Simulation summary

DFT-PBEsol predicts that polar orthorhombic (Pca21) ZrO2 with Sc on 18.8% of the cation sites and compensating vacancies on 4.69% of the O sites (stress-free, one quasi-random Zr26Sc6O61 cell, uniform polarization reversal with oxygen crossing the cation planes, through Pbcm) (remark: not checked against measurements; a more distorted form of the stress-free polar phase is lower) has a polarization reversal barrier of 134.6 meV per formula unit, an energy of the switched state relative to the initial state, with the dopant sites unchanged of 8.5 meV per formula unit and a spontaneous polarization P_s (half the switched charge along c) of 68.0 μC/cm2. DFT-r2SCAN gives wurtzite AlN with B on 4.17% of the cation sites ((0001) film at -2% biaxial strain, one quasi-random Al46B2N48 cell, uniform polarization reversal through the layered hexagonal structure) (remark: not checked against measurements) a polarization reversal barrier of 573.7 meV per formula unit and an energy of the switched state relative to the initial state, with the dopant sites unchanged of 0.0 meV per formula unit. DFT-r2SCAN predicts that wurtzite AlN doped with La (8.33% of all cation sites), with the dopants restricted to alternating c-planes (stress-free, Al44La4N48 cell, uniform polarization reversal through the layered hexagonal structure) (remark: not checked against measurements) has a polarization reversal barrier of 333.2 meV per formula unit, an energy of the switched state relative to the initial state, with the dopant sites unchanged of 0.0 meV per formula unit and a spontaneous polarization P_s (half the switched charge along c) of 128.3 μC/cm2. DFT-PBEsol predicts that polar orthorhombic (Pca21) HfO₂ with Co on 3.12% of the cation sites and compensating vacancies on 1.56% of the O sites (stress-free, one quasi-random Hf31CoO63 cell, uniform polarization reversal through the tetragonal structure) (remark: not checked against measurements) has a polarization reversal barrier of 63.5 meV per formula unit, an energy of the switched state relative to the initial state, with the dopant sites unchanged of 9.7 meV per formula unit and a spontaneous polarization P_s (half the switched charge along c) of 50.5 μC/cm2. r2SCAN+rVV10 predicts that wurtzite AlN with B on 20.8% of the cation sites (stress-free, one quasi-random Al38B10N48 cell, lowest unconstrained path found for polarization reversal in 48 formula units) (remark: not checked against measurements) has a polarization reversal barrier of 87.9 meV per formula unit. DFT-r2SCAN predicts that polar orthorhombic Hf₀.₅Zr₀.₅O₂ (space group 29) with a cation-site Si fraction of 6.25% ((111) film at 0% biaxial strain, one quasi-random Hf15Zr15Si2O64 cell, lowest unconstrained path found for polarization reversal in 32 formula units) (remark: not checked against measurements; may be too low) has a polarization reversal barrier of 6.4 meV per formula unit. DFT (LDA) gives polar orthorhombic (Pca21) ZrO₂ with Sr on 3.12% of the cation sites and compensating vacancies on 1.56% of the O sites ((001) film at +1% biaxial strain, one quasi-random Zr31SrO63 cell, uniform polarization reversal through the tetragonal structure) (remark: not checked against measurements; the tetragonal structure is distorted) a polarization reversal barrier of 38.0 meV per formula unit, an energy of the switched state relative to the initial state, with the dopant sites unchanged of 20.7 meV per formula unit and a spontaneous polarization P_s (half the switched charge along c) of 48.1 μC/cm2. DFT-PBEsol gives polar orthorhombic (Pca21) HfO2 with Si on 6.25% of the cation sites and uncompensated vacancies on 3.12% of the O sites (stress-free, one quasi-random Hf30Si2O62 cell, uniform polarization reversal through the tetragonal structure) (remark: not checked against measurements; the tetragonal structure is distorted) a polarization reversal barrier of 69.3 meV per formula unit, an energy of the switched state relative to the initial state, with the dopant sites unchanged of 43.2 meV per formula unit and a spontaneous polarization P_s (half the switched charge along c) of 47.2 μC/cm2. DFT-r2SCAN gives gadolinium-doped wurtzite AlN (33.3% of cation sites) ((0001) film at +1% biaxial strain, one quasi-random Al32Gd16N48 cell, lowest unconstrained path found for polarization reversal in 48 formula units) (remark: not checked against measurements) a polarization reversal barrier of 23.6 meV per formula unit. DFT-PBEsol gives polar orthorhombic (Pca21) ZrO₂ with Mg on 3.12% of the cation sites and compensating vacancies on 1.56% of the O sites ((111) film at +2% biaxial strain, one quasi-random Zr31MgO63 cell, lowest unconstrained path found for polarization reversal in 32 formula units) (remark: not checked against measurements) a polarization reversal barrier of 13.4 meV per formula unit. DFT (LDA) predicts that wurtzite ZnO with uncompensated vacancies on 2.08% of the O sites (stress-free, Zn48O47 cell, uniform polarization reversal through the layered hexagonal structure) (remark: not checked against measurements) has a polarization reversal barrier of 126.6 meV per formula unit, an energy of the switched state relative to the initial state, with the dopant sites unchanged of 0.0 meV per formula unit and a spontaneous polarization P_s (half the switched charge along c) of 88.9 μC/cm2. DFT-PBEsol predicts that polar orthorhombic ZrO₂ (space group 29) with a cation-site Sn fraction of 6.25% (stress-free, one quasi-random Zr30Sn2O64 cell, uniform polarization reversal with oxygen crossing the cation planes, through Pbcm) (remark: not checked against measurements) has a polarization reversal barrier of 134.8 meV per formula unit, an energy of the switched state relative to the initial state, with the dopant sites unchanged of 0.2 meV per formula unit and a spontaneous polarization P_s (half the switched charge along c) of 68.2 μC/cm2.